{"compound": "amorphous In-Ga-Zn oxide (In:Ga:Zn = 2:3:1)", "system": "Ga atom (bonded to 4 O; 3.26 Å from the defect) at interstitial H (charge -1; as a hydroxyl; nearest metals Zn at 2.4 Å, In at 2.5 Å, In at 2.5 Å, In at 2.6 Å and In at 2.9 Å)", "method": "HSE06 on r2SCAN geometries", "remark": "such values missed their lab check; a learned potential made the glass; metals trap two of the electrons, and in HSE06 such forms are almost never as stable as charge +1; includes a lasting rearrangement of the glass; the sign means little, as η is near 1", "quadrupole coupling C_Q of ⁷¹Ga [MHz]": -10.3}
{"compound": "amorphous InGaZnO4 (a-InGaZnO4)", "system": "Ga atom (bonded to 5 O; 2.34 Å from the defect) at interstitial H (charge +1; as a hydroxyl; nearest metals Ga at 2.3 Å, In at 2.6 Å, Ga at 2.6 Å, Zn at 2.7 Å and Ga at 2.9 Å)", "method": "DFT-r2SCAN", "remark": "such values missed their lab check; a learned potential made the glass", "quadrupole coupling C_Q of ⁷¹Ga [MHz]": -11.5, "field-gradient asymmetry η": 0.51}
{"compound": "amorphous In-Ga-Zn-O (In:Ga:Zn = 1:2:1)", "system": "Ga atom (with a share of the trapped electrons; neighbours O at 1.84, 1.86 and 1.91 Å; nearest metal Zn at 2.57 Å; 1.65 Å from the defect) at an O vacancy (charge 0; the missing O was bonded to 2 Ga and 1 Zn; nearest metals Zn at 1.6 Å, Ga at 1.6 Å, Ga at 1.6 Å, Ga at 3.1 Å and Ga at 3.3 Å)", "method": "HSE06 on r2SCAN geometries", "remark": "such values missed their lab check; a learned potential made the glass", "quadrupole coupling C_Q of ⁷¹Ga [MHz]": 17.3, "field-gradient asymmetry η": 0.69}
{"compound": "a-In-Ga-O (cation ratio In:Ga = 1:1)", "system": "Ga atom (bonded to 4 O at 1.82 to 1.87 Å), melt-quench model no. 1, without defects", "method": "LAK on r2SCAN geometries", "remark": "such values missed their lab check; a learned potential made the glass", "quadrupole coupling C_Q of ⁷¹Ga [MHz]": 18.1}
{"compound": "amorphous In-Ga oxide (In:Ga = 1:5)", "system": "Ga atom (bonded to 5 O at 1.85 to 2.06 Å), defect-free, quenched sample 2", "method": "HSE06 on r2SCAN geometries", "remark": "such values missed their lab check; a learned potential made the glass", "quadrupole coupling C_Q of ⁷¹Ga [MHz]": -20.9}
{"compound": "amorphous In-Ga-Zn-O (In:Ga:Zn = 1:3:6)", "system": "Ga atom (bonded to 4 O; 2.73 Å from the defect) at an O vacancy (charge +2; the missing O was bonded to 2 Ga and 1 Zn; nearest metals Ga at 1.8 Å, Zn at 2.0 Å, Ga at 2.7 Å, Zn at 3.0 Å and Zn at 3.5 Å)", "method": "HSE06 on r2SCAN geometries", "remark": "such values missed their lab check; a learned potential made the glass; includes a lasting rearrangement of the glass", "quadrupole coupling C_Q of ⁷¹Ga [MHz]": 22.4}
{"compound": "amorphous In-Ga oxide (In:Ga = 1:2)", "system": "Ga atom (bonded to 4 O; 3.57 Å from the defect) at an O vacancy holding one H (charge -1; as H on metal; the missing O was bonded to 1 In and 3 Ga; nearest metals In at 2.0 Å, Ga at 2.1 Å, Ga at 2.2 Å, Ga at 2.4 Å and Ga at 3.2 Å)", "method": "LAK on r2SCAN geometries", "remark": "such values missed their lab check; a learned potential made the glass; metals trap two of the electrons, and in HSE06 such forms are almost never as stable as charge +1", "quadrupole coupling C_Q of ⁷¹Ga [MHz]": 16.9}
{"compound": "amorphous Ga2O3", "system": "Ga atom (bonded to 6 O at 1.90 to 2.24 Å), defect-free, quenched sample 2", "method": "HSE06 on r2SCAN geometries", "remark": "such values missed their lab check; a learned potential made the glass", "quadrupole coupling C_Q of ⁷¹Ga [MHz]": -14.0}
{"compound": "amorphous In-Ga-Zn oxide (In:Ga:Zn = 4:2:3)", "system": "Ga atom (bonded to 4 O at 1.83 to 1.88 Å), defect-free, quenched sample 2", "method": "DFT-r2SCAN", "remark": "such values missed their lab check; a learned potential made the glass", "quadrupole coupling C_Q of ⁷¹Ga [MHz]": 6.3, "field-gradient asymmetry η": 0.59}
{"compound": "amorphous In-Ga-Zn-O (In:Ga:Zn = 1:1:2)", "system": "Ga atom (neighbours O at 1.82, 1.83, 1.84 and 1.85 Å; nearest metal Ga at 2.99 Å; 3.81 Å from the defect) at interstitial H (charge +1; as a hydroxyl; nearest metals Zn at 2.3 Å, Zn at 2.6 Å, Zn at 2.6 Å, In at 2.7 Å and In at 2.8 Å)", "method": "LAK on r2SCAN geometries", "remark": "such values missed their lab check; a learned potential made the glass", "quadrupole coupling C_Q of ⁷¹Ga [MHz]": 7.0, "field-gradient asymmetry η": 0.72}
{"compound": "amorphous In-Ga-Zn-O (In:Ga:Zn = 1:4:1)", "system": "Ga atom (with a share of the trapped electrons; neighbours O at 1.89, 1.90 and 1.93 Å; nearest metal In at 2.61 Å; 1.55 Å from the defect) at an O vacancy (charge 0; the missing O was bonded to 1 In and 2 Ga; nearest metals In at 1.1 Å, Ga at 1.5 Å, Ga at 3.2 Å, Ga at 3.3 Å and Ga at 3.4 Å)", "method": "DFT-r2SCAN", "remark": "such values missed their lab check; a learned potential made the glass; includes a lasting rearrangement of the glass", "quadrupole coupling C_Q of ⁷¹Ga [MHz]": -11.8, "field-gradient asymmetry η": 0.28}
{"compound": "amorphous In-Ga-Zn-O (In:Ga:Zn = 2:1:1)", "system": "Ga atom (bonded to 5 O; 3.37 Å from the defect) at an O vacancy holding one H (charge -1; as H on metal; the missing O was bonded to 1 Ga and 2 Zn; nearest metals Zn at 1.6 Å, Ga at 1.6 Å, Zn at 2.2 Å, Zn at 2.6 Å and In at 3.3 Å)", "method": "DFT-r2SCAN", "remark": "such values missed their lab check; a learned potential made the glass; the structure isn't a minimum in HSE06; it may ionize in a larger cell; metals trap two of the electrons, and in HSE06 such forms are almost never as stable as charge +1", "quadrupole coupling C_Q of ⁷¹Ga [MHz]": 14.0, "field-gradient asymmetry η": 0.45}